DFT results

compound	space group	method	remark	bulk over shear modulus	longitudinal sound speed [km/s]	transverse sound speed [km/s]	mean sound speed [km/s]	Debye temperature [K]	minimum lattice thermal conductivity [W/(m K)]
SrPd6Sn4	P-6m2, hexagonal	r2SCAN	metallic, and in good metals electrons carry most of the heat	4.80	3.97	1.60	1.81	200	0.55
TaPd2Pt5	I4/mmm	r2SCAN	metallic, and in good metals electrons carry most of the heat	3.13	4.31	2.04	2.30	275	0.75
CaMgCo2F8	Cmmm, orthorhombic	r²SCAN+U	-	3.05	6.18	2.95	3.32	427	1.3
Ba2H3Br	P-3m1, trigonal	r2SCAN	-	1.75	3.51	2.00	2.22	237	0.54
CaBiTi(PO4)3	R3c	r2SCAN	-	2.73	6.02	2.99	3.35	421	1.2
MgCdS2	R3m, rhombohedral	r2SCAN	-	3.17	4.95	2.33	2.62	271	0.64
Sc3Ga2Al4	C2/m, monoclinic	r2SCAN	metallic, and in good metals electrons carry most of the heat	1.30	6.80	4.19	4.63	526	1.2
Ti4TaNi5Sn5	R3m, rhombohedral	r2SCAN	metallic, and in good metals electrons carry most of the heat	1.84	5.51	3.09	3.44	397	0.97
PdC10N2H8Br2Cl2	P-1	r²SCAN+rVV10	-	2.20	3.01	1.60	1.79	223	0.61
scheelite calcium chromate(VI)	-	r2SCAN	-	2.20	6.36	3.38	3.78	488	1.4
K2Ge4O7	P-3m1, trigonal	r2SCAN	-	1.80	5.14	2.90	3.23	380	0.95
TaNb6Mo	Cmmm, orthorhombic	r2SCAN	metallic, and in good metals electrons carry most of the heat	5.74	4.87	1.83	2.08	237	0.70
LaMnF5	C2/c	r²SCAN+U	-	3.26	5.27	2.46	2.77	319	0.85
CrMnPd6	P4/mmm, tetragonal	r2SCAN	metallic, and in good metals electrons carry most of the heat	2.75	4.82	2.39	2.68	325	0.89
HfPdIn	P-62c, hexagonal	r2SCAN	metallic, and in good metals electrons carry most of the heat	2.19	4.43	2.36	2.64	294	0.71
DyPd2Ga	Pnma, orthorhombic	r2SCAN	metallic, and in good metals electrons carry most of the heat	3.45	4.04	1.85	2.08	236	0.63
Cr3PdB3	Cmcm, orthorhombic	r2SCAN	metallic, and in good metals electrons carry most of the heat	1.35	6.95	4.25	4.69	647	1.8
TiGeVO6	P4_2nm, tetragonal	r²SCAN+U	-	1.79	8.98	5.08	5.65	784	2.3
full-Heusler Fe2TaGa	-	r2SCAN	-	1.62	5.08	2.96	3.28	412	1.1
Ga2BiSb	I-42d, tetragonal	r²SCAN+rVV10	-	1.67	3.71	2.14	2.37	228	0.46
ScMn6P4	P-6m2	r2SCAN	metallic, and in good metals electrons carry most of the heat	1.30	6.46	3.98	4.39	556	1.5
praseodymium diarsenide (PrAs2)	P2_1/c, monoclinic	r2SCAN	-	1.57	4.45	2.61	2.89	296	0.64
MnPd4Au4	I4/mmm, tetragonal	r2SCAN	metallic, and in good metals electrons carry most of the heat	3.58	3.90	1.76	1.99	235	0.65
Nb4InB2As	P-6m2	r2SCAN	metallic, and in good metals electrons carry most of the heat	1.60	6.32	3.69	4.09	486	1.2
YScMg14	P4/mmm, tetragonal	r2SCAN	metallic, and in good metals electrons carry most of the heat	1.53	6.05	3.57	3.96	413	0.90
KMo2O2Cl7	C2/c, monoclinic	r²SCAN+U+rVV10	-	2.54	2.75	1.40	1.57	160	0.36
MnRhPd6	C2/m, monoclinic	r2SCAN	metallic, and in good metals electrons carry most of the heat	2.71	4.87	2.42	2.72	330	0.90
H2BOF3	P2_1/c, monoclinic	r²SCAN+rVV10	-	1.34	3.87	2.37	2.61	371	1.1
Hf3TaB4	Pm	r2SCAN	metallic, and in good metals electrons carry most of the heat	1.19	6.11	3.84	4.23	544	1.4
Y4N2Te2S	C2/m	r2SCAN	-	1.87	4.77	2.66	2.97	305	0.67
scandium tungstate (Sc2W3O12)	Pbcn, orthorhombic	r2SCAN	-	1.41	3.93	2.37	2.63	296	0.69
Ba3Au2Zn2P4	P-3m1, trigonal	r2SCAN	metallic, and in good metals electrons carry most of the heat	1.75	4.13	2.35	2.61	268	0.58